strontium lanthanum silver selenide (SrLaAgSe3) in Cmcm, no. 63 by r²SCAN+rVV10 → distance to the next valence band 0.00 eV